1. O vacancy with added H near the interface of monoclinic HfO$_{2}$(001) on amorphous SiO$_{2}$, 2.5 Å into the monoclinic HfO2 from interface 1: TASK (remark: one site in one model; shallow levels aren't counted; the passivant doesn't stay bonded at the defect; a nearby site is lower; a lower state of another sort isn't counted; includes a wider rearrangement of the stack; its depth differs with its charge) stable charge with the Fermi level at the VBM of monoclinic HfO2 3 e, stable charge with the Fermi level at the CBM of monoclinic HfO2 -1 e